According to DFT (r2SCAN), Mo₃C₂P [R32, rhombohedral] has a density of states within about 0.2 eV of the Fermi level of 0.271 states/eV per atom. At the DFT (r2SCAN) level, ordered Hf₀.₅Ti₀.₅N [C2/m, monoclinic] (+1.6% equibiaxial strain in (001)) shows a density of states within about 0.2 eV of the Fermi level of 0.415 states/eV per atom, an energy relative to the unstrained cell of 9.263 meV/atom and a mean in-plane stress, positive in tension of 8.643 GPa. According to rev-vdW-DF2, AlGa₃N₃Sb [P3m1, trigonal] ((0001) plane strained biaxially by +3%, remaining dimensions unchanged) (remark: doubtful) has a density of states within about 0.2 eV of the Fermi level of 0.124 states/eV per atom. According to DFT (PBEsol), ScInTe2H2 [Pmm2] (on the lattice of ScGaTe2H2) (remark: doubtful: the k-mesh, or the interpolation on it, may be too coarse) has a density of states within about 0.2 eV of the Fermi level of 0.203 states/eV per atom.